DFT results

formula	space group	system	functional	remark	result
MgCu2-type BaPd2	-	(1 0 0) face, outermost layer a half-occupied layer of Ba, subsurface 2 Pd	r2SCAN meta-GGA	-	γ_surf 0.92 J/m^2
δ′-strontium metasilicate	-	Si-site P (P_Si), 4e Wyckoff site, (x, y, z) = (0.45, 0.65, 0.12)	HSE06 hybrid DFT	-	ε(+/-) − Ev 4.84 eV; Ec − ε(+/-) 1.67 eV
MgCdSe2	P-4m2	Li on Cd's site	r2SCAN+rVV10 with HSE06 band edges	further charges may be stable	ε(0/-) − Ev 0.61 eV; Ec − ε(0/-) 1.88 eV
monoclinic PdTi4V	C2/m	neutral Ti-site vacancy (v_Ti), Wyckoff 4i, x = 0.34, y = 0, z = 0.67, titanium-rich growth	r2SCAN meta-GGA	ends as V on Ti's site beside a vacancy of V	formation energy without structural relaxation 2.75 eV; net magnetic moment change Δμ 3.3 μ_B
tetragonal BeN4Si2Zn	I-4	Zn on the Be site (Zn_Be), growth conditions giving the lowest defect formation energy	r2SCAN with HSE06 band edges	further charges may be stable	energy of formation for net charge 0 with the electron chemical potential at the VBM 0.00 eV
orthorhombic BiInSe3	Pnma	-	r2SCAN+rVV10	-	shortest In–Se distance 2.68 Å; shortest Bi–Se distance 2.77 Å
rhombohedral ordered ZnSe0.8S0.2	R3m	Zn-site Li (Li_Zn), Wyckoff position 3a (0, 0, 0)	HSE06 hybrid DFT	-	ε(0/-) − Ev 0.11 eV; Ec − ε(0/-) 2.34 eV
cubic Ca19In8N7	Fm-3m	(1 0 0) face, outermost layer Ca9N5, subsurface 5 Ca	r2SCAN meta-GGA	-	vacuum work function 2.75 eV
wakefieldite (yttrium orthovanadate)	-	vanadium-site Si (Si_V)	r2SCAN with HSE06 band edges	further charges may be stable	ε(0/-) − Ev 1.55 eV; Ec − ε(0/-) 2.94 eV
LuxY1−xVO3 (x = 0.25)	Pnma	randomly substituted solid solution	r2SCAN+U	-	site-averaged size of the atomic-sphere spin moment on vanadium 1.52 μ_B
monoclinic AgSe4Sn2Y	P2/m	(1 0 0) face, outermost layer a half-occupied layer of AgSn, subsurface 2 Se, from the bulk band edges	HSE06 hybrid DFT	-	ionization energy 4.04 eV
orthorhombic GePtSc	Pnma	(1 0 0) face, outermost layer a half-occupied layer of Sc, subsurface PtGe	r2SCAN meta-GGA	-	γ_surf 1.51 J/m^2